DFT results

Within HSE06+D3, MoW2Se3STe2 (P1, No. 1) (ordering with Cm symmetry, 17% of pairs unlike) is found to have a computed band gap of 1.45 eV.
Within optB88-vdW, LuLiCl4 (I41/a, No. 88) (ε_biax = +2.4% in the (100) plane, all other strains zero) is found to have a computed band gap of 4.51 eV.
ZnRhCa2O6 (C2/m, No. 12) (10 GPa) was studied in WC, where its computed band gap equals 0.00 eV.
Ti8C2N3 (C2/m, No. 12) (12 GPa) was studied in WC, where its computed band gap equals 0.00 eV.
Within HSE06, AlRu4Nb2Ti (R-3m, No. 166) (+1% isotropic strain within the (0001) plane) is found to have a computed band gap of 0.00 eV.
LuY3S4Te2 (P1, No. 1) (ordered, space group C2) was studied in r2SCANh, where its computed band gap equals 2.70 eV.
BiIn5Ag2Ni2 (P3m1, No. 156) (0.5 GPa) was studied in LDA, where its computed band gap equals 0.00 eV.
Sr2CuPd3P4 (P-4m2) (on the lattice of Sr2CuNi3P4) was studied in r2SCAN, where its computed band gap equals 0.00 eV.
C6H2F4O2 (P21/c, No. 14) (2 GPa) was studied in DD-RSH-CAM, where its computed band gap equals 6.48 eV.
Within HSE06, PbCdTl2S4 (I-42m, No. 121) is found to have a computed band gap of 1.28 eV.
CrLiS2 (C2/m, No. 12) (1.5 GPa) was studied in mBJ, where its computed band gap equals 1.68 eV.
Within optPBE-vdW, Hf3B2N (P-3m1, No. 164) (at the lattice parameters of Hf3C2N) is found to have a computed band gap of 0.00 eV.